| compound | system | functional | remark | work of adhesion (between the lower MoSi2 and the upper TiSi2) [J/m²] |
|---|---|---|---|---|
| the C11b MoSi2(110) / C54 TiSi2(001) junction | listed from the bottom up, strained by up to 2.8%, close-packed rows parallel, with a the shortest axis and c the longest | DFT (PBEsol) | the same calculation in r2SCAN missed its lab check; an idealized interface | 4.44 |